DFT results

Ca2H3Br in R-3m / r²SCAN+rVV10 / density: 2.91 g/cm³ / energy above competing phases: 141 meV/atom / cohesive energy: 3.14 eV/atom
Mg₄NiO₅ in #166 / r²SCAN+U / bulk modulus: 175 GPa